Calculated properties

Calculations on the etch step F2(g) → 2 F (together on 1 Hf), with the surface's Hf-O and O-O formed, and O-Hf parted (F2 breaking its F-F bond) on amorphous HfO2 at zero adsorbate coverage (periodic surface cell, 1.19 nm² in area) with r2SCAN+rVV10 (remark: one patch of a glass that a learned potential made; other bonds change too) yield a zero-point correction to ΔEr, infinitely separated reactants to product of 0.08 eV.